Simulation summary

ωB97X-D3(BJ) predicts that the gas-phase oxidative addition Rh(MeC(NMe)2)(CO)2 + Cl2 → Rh(MeC(NMe)2)Cl2(CO)2 (Me-amd: N,N'-dimethylacetamidinate) (remark: a species has a lower, rearranged form; the path may end in a higher isomer of the product) has a charge on the rhodium centre in the product by Hirshfeld partitioning of 0.43 e.

PBEsol on HSE06 geometries gives a defect pair of substitutional aluminum on the hafnium site and substitutional titanium on the hafnium site (Al_Hf–Ti_Hf) in monoclinic HfO2 in P21/c (charge 0, spin 1/2, about C1 symmetry, nucleus: Ti with 7 O at 1.89 to 2.31 Å, part of the defect, 2.24 Å from the atom with the most spin) (remark: not checked against measurements; a lower, rearranged state exists) a CQ(⁴⁷Ti) of 39.5 MHz.

rev-vdW-DF2 predicts that Al(N(CH3)2)3 adsorbed on Al-terminated RuAl(100) precovered with 2.5 (Cp) per nm² (cell cross-section 1.61 nm^2) has a shortest Al(adsorbate)–Al(surface) bond length of 2.64 Å, a shortest Al–Ru bond length between adsorbate and surface of 2.68 Å, a shortest N–Al bond length between adsorbate and surface of 1.99 Å, a longest Al–N bond in the adsorbed species of 1.99 Å and a longest C–N bond in the adsorbed species of 1.48 Å.

ωB97M-V/SMD//B3LYP-D4 gives the third intermediate (INT3) in the aqueous cleavage of the Mo-O bond of MoO2(OH)-OMoO2OH, a cluster model of MoO3, by the HF2⁻ anion (2 further explicit waters, etchant at 1 mol/L, a path on which the metal first binds the new group; at this point: with the bond whole and a new group other than water on the metal) a Wiberg bond order between the central Mo and the leaving O of 0.20, an IAO charge on the central Mo atom of 1.97 e and an intrinsic atomic orbital (IAO) charge of the departing oxygen of -0.85 e.

DD-PBE0 on HSE06 geometries predicts that a defect pair of substitutional chlorine on the oxygen site and substitutional yttrium on the zirconium site (Cl_O–Y_Zr) in monoclinic ZrO2 in P21/c (charge +1, spin 1/2, on the O site with 3 Zr at a mean 2.09 Å, about C1 symmetry, nucleus: Zr with 6 O at 2.04 to 2.23 Å and 1 Cl at 2.57 Å, 4.92 Å from the atom with the most spin) (remark: this charge is never the stable one) has a ⁹¹Zr nuclear quadrupole coupling constant (NQCC) of -42.3 MHz and an integrated spin magnetization in the atom's Voronoi volume of 0.015 electrons.

RPBE//rev-vdW-DF2 predicts that the reaction Hf(N(CH3)2)Cp(NH)* → HfCp(NH)* + N(CH3)2* on Hf/N-terminated HfN(100) (remark: this method puts whole depositions too far uphill) has an energy of reaction with all species adsorbed separately of 0.44 eV.

r2SCAN gives an O atom (bonded to 3 In and 1 Ga; 2.76 Å from the defect) at an O vacancy with one H 3.5 Å away (charge -1; as H on metal; the missing O was bonded to 3 In and 1 Zn; the metals nearest to the vacant site are In at 1.9 Å, In at 2.2 Å, In at 2.2 Å, In at 2.4 Å and Zn at 2.9 Å) in amorphous In-Ga-Zn oxide (In:Ga:Zn = 4:2:3) (remark: not checked against measurements; a learned potential made the glass; it may ionize in a larger cell; metals trap two of the electrons, and in HSE06 such forms are almost never as stable as charge +1; without the cell's charged background, about 0.2 eV higher per unit of positive charge; with the core hole its sign may differ) an O 1s binding energy shift in the initial-state approximation, relative to the O mean in the pristine film of 0.35 eV and an O 1s binding energy shift in the initial-state approximation, relative to the same atom without the defect of 0.23 eV.

DD-PBE0 on HSE06 geometries gives Fe on Hf's site in HfSiO4 in I41/amd (charge -2, spin 2, about D2d symmetry, nucleus: Si with 4 O at 1.60 to 1.64 Å, 3.6 Å from the atom with the most spin, mean of 4 alike) an integrated spin magnetization in the atom's Voronoi volume of 0.003 electrons.

HSE06 on r2SCAN+rVV10 geometries gives tetragonal (P42/nmc) ZrO2:Be with Be at a cation-site fraction of 3.12% and compensating V_O at an O-site fraction of 1.56% (in-plane lattice fixed to the polar phase's (111) plane at +2% biaxial strain, most stable orientation of this phase, one Zr31BeO63 special quasirandom structure) (remark: the same calculation in r2SCAN+rVV10 missed its lab check; the tetragonal cell is distorted, and is tetragonal only on average) an energy relative to the polar orthorhombic Pca2_1 film of -9.4 meV per formula unit.

LAK on r2SCAN geometries predicts that the O atom (of those within 4 Å) whose 1s level changes most at an O vacancy holding two H (charge 0) in low-density a-InGaZnO4 model with ρ = 4.75 g·cm⁻³ (remark: such values missed their lab check; a learned potential made the glass; some sites include a lasting rearrangement of the glass) has a mean abs(C_Q) of ¹⁷O over 10 sites of 3.93 MHz, a lowest absolute value of C_Q(¹⁷O) across 10 sites of 2.18 MHz, a greatest magnitude of C_Q = e²qQ/h for ¹⁷O among 10 sites of 4.98 MHz and a standard deviation (1σ) of the magnitude of the ¹⁷O quadrupolar coupling constant C_Q over 10 sites of 1.02 MHz.

RPBE on r2SCAN+rVV10 geometries gives single Al atom on free-standing ML 1T-ZrS2 with a top-bottom S vacancy pair at the shortest possible separation (remark: the same calculation in r2SCAN+rVV10 missed its lab check; the empty opening is metastable) an energy of the lowest-energy site referenced to the adatom on the pristine sheet of -0.03 eV and a transition-state energy for passing through the sheet, relative to an adatom on the pristine sheet of 0.89 eV.

HSE06 predicts that V_O near the interface of m-ZrO2 (001) over amorphous SiO2 (site in the amorphous SiO2 film, 0.6 Å off interface 2, bonds to 1 silicon and 1 zirconium) (remark: one site in one model) has a spin-only total magnetic moment of the supercell, charge state +2 of 0.00 μ_B and a minimum Si-Zr distance across the vacancy (q = +2) of 3.85 Å.

rev-vdW-DF2 gives a single Nb-for-Si substitution 3.1 Å beneath the terminating Ni layer of δ-Ni2Si(100) (b < a < c setting) (remark: this method missed its lab check on pure metals; the clean slab may be magnetic) a substitutional formation energy E_form (Nb supplied by solid niobium, Si removed to solid silicon) of 1.75 eV.

r2SCAN+rVV10 with HSE06 band edges + a hydrogenic model with r2SCAN's band mass predicts that substitutional lead on the indium site (Pb_In) in cubic In3AlAs4 in P-43m (ordered alloy, at the chemical-potential limit that minimizes the defect formation energy, μ_Pb = -0.17 eV and μ_In = -0.72 eV referenced to the elements) (remark: not checked against measurements) has a defect formation energy of the 0 charge state for EF at the valence band edge of 1.00 eV.

r2SCAN ΔSCF on r2SCAN+rVV10 geometries predicts that a surface In atom (bonded to 4 O, and to Cl of the adsorbate; 1.6 Å below the adsorbate-free surface's top heavy atom) beside reacted HfCl4 (split into Cl3Hf (on In and O) and Cl (on In)) on hydroxyl-terminated bixbyite In2O3(111) with 3.4 bridging OH groups per square nanometer (adsorbed at a surface density of 0.56 × 10¹⁴ per cm²) (remark: its lab check passed, but had no case like this; other products may be lower) has an In 3d5/2 relative binding energy (substrate line set to zero) of 0.55 eV, a ΔBE_initial(In 3d5/2) vs. substrate peak of 0.51 eV and a final-state component of the In 3d5/2 CLS (referenced to the substrate line) of 0.04 eV.

r2SCAN-D4/SMD//B3LYP-D4 gives the Si–H bond-breaking reaction of the model silicon cluster Si(SiH3)3-H with HF2⁻ in water (explicit solvation by 4 further H2O, 1 mol dm⁻³ etchant, by an associative mechanism) (remark: this method missed its lab check; the change with temperature is unreliable) a log10 of the Eyring rate constant per bond (s⁻¹) at 80 °C and 1 M etchant of -0.3.

ωB97M-V//r2SCAN+rVV10 gives the ligand transfer F* + TiCl4 → Cl* + TiFCl3, which hands Cl to a top Ga atom (originally bonded to 3 N and 3 F) on GaN(0001) with F:Ga(top) = 3:4 (1.40 nm^2 surface supercell) (remark: not checked against measurements; other bonds change too; the polar slab has an unscreened field) an E_ads of the reactant prior to reaction (more negative = stronger binding) of -2.57 eV, a ΔE (separated reactants → separated products) of -0.61 eV, an E(adsorbed products) − E(separated reactants) of -2.09 eV and an E_des of the gaseous product of 1.48 eV.

rev-vdW-DF2 gives the H2 adsorbate on Mo(321) precovered with acetylacetonate (acac) at an areal density of 2.4 nm⁻² (1.67 nm² cell, acac: acetylacetonate) (remark: it may split as it lands) a net charge of the adsorbed species by Bader analysis of -0.18 e, a Δφ on adsorption of -0.02 eV and an ω_max of the adsorbate (harmonic) of 2501 cm^-1.

HSE06 predicts that interstitial O near the interface of Hf0.5Zr0.5O2/SiO2 on Si(001) (1.5 Å into the amorphous SiO2 from interface 3, the second interface of SiO2 with Hf0.5Zr0.5O2, bonded to 1 O + 1 Si at charge 0, bonded to 2 Si at charge -2) (remark: one site in one model; this method missed its lab check) has an isotropic 17O hyperfine parameter at the most spin-polarized atom in charge state -1 of -72.9 MHz.

DD-r2SCAN predicts that substitutional ruthenium on the titanium site (Ru_Ti) in rutile TiO2 in P42/mnm (spin state with total moment 2 μB for defect charge 0 and 1 μB for defect charge -1) (remark: depends on the cell's size) has a configuration-coordinate difference ΔQ between the q = 0 and q = -1 equilibrium geometries of 1.37 amu^½ Å and a ΔR_max between charge states 0 and -1 of 0.07 Å.

HSE06 gives vacancy-assisted diffusion of substitutional zirconium on scandium sites in cubic Sc2O3 (path: the lowest for long-range travel, charge -2) (remark: a rival form or path lies close; not checked against measurements) a migration volume (positive if pressure raises the barrier) of -3.5 Å³, a strain derivative of the migration barrier for biaxial strain in the (001) plane (tensile positive), minimum over orientations of -111 meV/%, a dE_m/dε for in-plane biaxial strain, (001) plane (ε > 0 in tension, max. over orientations) of 168 meV/%, a (∂Em/∂ε)_min over orientations, uniaxial stress along [110], tension positive of -89 meV/% and an upper limit over orientations of the slope of hopping barrier versus tensile strain, uniaxial loading along [110] of 136 meV/%.

PBEsol (partly with r2SCAN force constants) + T-matrix and Boltzmann transport gives substitutional gold on the silicon site (Au_Si) in zinc blende GeSi in F-43m (ordered model, q = +1, n_def = 1×10²⁰ cm⁻³, T = 300 K, BTE-RTA without phonon-carrier scattering) (remark: the same calculation in r2SCAN missed its lab check on dopants that give free carriers; rough, as its electronic state depends on the k-points; the real, disordered material conducts heat much less well; the force constants are rough) a vibrational frequency below which modes carry 50% of the phonon heat flux of 2.9 THz and a phonon mean free path at 50% cumulative thermal conductivity of 46 nm.

r2SCAN gives an O atom (bonded to 1 In and 3 Zn; 3.00 Å from the defect) at an O vacancy (charge +2; the missing O was bonded to 2 In and 2 Zn; nearest metals Zn at 2.3 Å, In at 2.3 Å, In at 2.3 Å, Zn at 2.8 Å and Zn at 3.2 Å) in a-InGaZnO (In:Ga:Zn = 1:1:2) (remark: such values missed their lab check; a learned potential made the glass) a C_Q (e²qQ/h) of ¹⁷O of 1.00 MHz and a quadrupolar asymmetry parameter ηQ of 0.78.

harmonic transition-state theory on optB88-vdW//rev-vdW-DF2 predicts that the reaction Co(iPr-dad)2* → Co(iPr-dad)* + iPr-dad* on Co/Si-terminated CoSi(100) precovered with 5.1 Cl per nm² (1.56 nm² cell, iPr-dad: 1,4-diisopropyl-1,4-diazabutadiene) (remark: the same calculation in rev-vdW-DF2 missed its lab check on clean surfaces' barriers; the barrier may be far too high, as the path may not begin at the reactant's lowest pose; the surface itself rearranges; the layer rearranges into a higher form than its reference, and a lower one may exist; a lower path may have been missed; DFT didn't follow the whole path; may be too fast, as any rise to the separated fragments isn't counted) has a log10 k_fwd (s⁻¹) at 200 °C of -11.4, a log10 k_fwd (s⁻¹) at 300 °C of -7.3, a log10 k_fwd (s⁻¹) at 400 °C of -4.4 and a log10 γ (reaction probability per gas-phase collision with the surface, no blocking by the layer, 300 °C) of -10.6.